DFT results

With optB88-vdW, we obtain for a (110)-oriented chalcopyrite SnZnSb2 surface (4.4 Å slab) an electron affinity (EA) of 4.29 eV.
With PBE+D3(BJ), we obtain for a 2D slab of BiSbI6 (space group R3) (1L) an electron affinity (EA) of 3.90 eV.
Calculations on the (10-10) surface of wurtzite GaP (space group P63mc) (13.3 Å film) with PBEsol yield an electron affinity (EA) of 3.96 eV. Experiment gives GaP (cubic, F-43m) an electron affinity of 4 eV.
Calculations on a (10-10)-oriented Pb6S5Se surface (space group P-3m1) (3.7 Å slab) with HSE06@PBE yield an electron affinity (EA) of 3.43 eV.